{"compound": "Sn2MgSrCl8", "space_group": "P2/m", "method": "r²SCAN+rVV10", "⟨V_Bader⟩(Sr) [Å3]": 19.1, "⟨V_Bader⟩(Mg) [Å3]": 5.7, "⟨V_Bader⟩(Sn) [Å3]": 22.2, "⟨V_Bader⟩(Cl) [Å3]": 33.1}
{"compound": "KAuS", "space_group": "Cmcm", "method": "r²SCAN+rVV10", "⟨V_Bader⟩(K) [Å3]": 20.5, "⟨V_Bader⟩(Au) [Å3]": 29.5, "⟨V_Bader⟩(S) [Å3]": 28.8}
{"compound": "RhNiCo6", "space_group": "Amm2", "method": "r²SCAN", "⟨V_Bader⟩(Co) [Å3]": 10.7, "⟨V_Bader⟩(Ni) [Å3]": 11.0, "⟨V_Bader⟩(Rh) [Å3]": 14.9}
{"compound": "GaPt14Pd", "space_group": "Amm2", "method": "r²SCAN", "⟨V_Bader⟩(Pd) [Å3]": 14.0, "⟨V_Bader⟩(Pt) [Å3]": 15.6, "⟨V_Bader⟩(Ga) [Å3]": 10.4}